First-principles data

Calculations on the (10-10) Ru₃Ir₂Co surface (P-3m1) (4.6 Å film) with MACE-MPA-0 (machine-learned potential) yield a surface energy of 2.6 J/m2.

Calculations on Sn substituting for Pb in Rb2PbTe2 (Ibam) (1 in 6) with HSE06 hybrid DFT yield a calculated widest gap near the Fermi level of 1.737 eV and a calculated gap between filled and empty levels of 1.737 eV.

With r²SCAN+SOC, we obtain for sodium on the tantalum site (Na_{Ta}) in anti-CdI2-type Ta₂C (1 in 18) (remark: doubtful: it includes the strain energy of another functional's geometry) a substitution energy of 4.5 eV.

With PET-MAD-S 1.6 (machine-learned potential), we obtain for Y₃CuAg₂Al₃ (P-62m) a volume of 21 Å³/atom.

Calculations on the (1 0 0) ordered HfTa₀.₅Nb₀.₅Ge surface (Immm) (3.8 Å film) with r²SCAN+SOC (remark: doubtful: it includes the strain energy of another functional's geometry) yield a surface energy of 2.4 J/m2.

Calculations on the (0001) Ni₂Se₃ surface (R-3c) (5.2 Å film) with r2SCAN meta-GGA yield a net moment of 0.3 μB/atom.

With r2SCAN meta-GGA, we obtain for the (1 0 0) Y₃ZnN surface (Cmcm) (7.0 Å film) a surface energy of 1.1 J/m2.

Calculations on SrPb₂O₂Cl₂ (C2/m) with rVV10 (remark: without LO-TO splitting) yield a top optical phonon of 404 cm-1.

Calculations on RaAg2SiSe4 (I222) with r2SCAN meta-GGA yield a volume of 27 Å³/atom.

With r2SCAN meta-GGA, we obtain for CoAgCu₅ (R3m) an energy of formation of 0.1 eV/atom.

Calculations on nitrogen on the oxygen site (N_{O}) (next to 2 Ti and 1 W) in WTiO₄ (I-4m2) (5% N) with DFT (PBEsol) (remark: doubtful: the cell isn't fully relaxed) yield a density of states within about 0.4 eV of the Fermi level of 0.282 states/eV per atom.

Calculations on the (010) surface of Sr2LuBiO6 (P21/c) (8.9 Å film) with optB88-vdW yield an ionization energy of 5.6 eV.

With vdW-DF-cx, we obtain for Nb₃Si₂ (P4/mbm) a density of states within about 0.4 eV of the Fermi level of 0.602 states/eV per atom.

Calculations on the (1 0 0) RuPd₂NiGe₂ surface (P4₂/nmc) (3.7 Å film) with r2SCAN meta-GGA yield a work function of 4.7 eV.

Calculations on a neutral Te vacancy (site 2 of 2) in a sheet of Mo2SSeTe2 (36-atom cell) with r2SCAN meta-GGA (remark: doubtful) yield an ionization energy of 5.3 eV.

Calculations on a neutral vacant carbon site (Va_{C}) in Nb₂V₂CN₃ (P3m1) (32-atom cell, from the pure elements) with PET-OMat-S (machine-learned potential) yield a defect formation energy of 0.6 eV.

Calculations on AgNi₂AsO₆ (R3) with MS1 yield a largest spin moment on one atom of 1.675 μB.

With r2SCAN meta-GGA, we obtain for ruthenium on the rhodium site (Ru_{Rh}) in La₆RhCo (R-3) (1 in 4) a lattice constant a of 6.862 Å, a lattice constant c of 19.91 Å, a mean distance from the doped site to its 6 nearest neighbours of 2.825 Å and a change in volume per atom of -0.189 %.

Calculations on Ga8Te5SeS2 (Pm) with PET-OMAD-S+D3(BJ) (machine-learned potential) yield an energy of formation of -0.4 eV/atom.

With HSE06 hybrid DFT, we obtain for the neutral oxygen interstitial (Oᵢ) in Ta₅WMo₆ (Immm) (24-atom cell, from the pure elements) (remark: doubtful: it includes the strain energy of another functional's geometry) a defect formation energy of -1.4 eV.

With DFT-LDA, we obtain for the (0 0 1) ordered Hf₀.₅Ti₀.₅N surface (I4₁/amd) (6.5 Å film) a work function of 2.6 eV.

With PET-OMat-S (machine-learned potential), we obtain for the (1 0 0) Zr₂AuC surface (Cmcm) (4.9 Å film) a surface energy of 2.0 J/m2.

With DFT (PBEsol), we obtain for a neutral vacant scandium site (Va_{Sc}) (next to 12 Fe and 4 Sc) in MgSc₃Fe₈ (R3m) (36-atom cell) a density of states within about 0.4 eV of the Fermi level of 0.994 states/eV per atom, a spin polarisation near the Fermi level of -9.26 %, a net spin moment of the cell of 31.87 μB and a largest spin moment on one atom of 1.631 μB.

Calculations on the neutral carbon interstitial (Cᵢ) in Ta₃Ge₂ (P4/mbm) (30-atom cell) with r2SCAN meta-GGA yield a density of states within about 0.4 eV of the Fermi level of 0.498 states/eV per atom.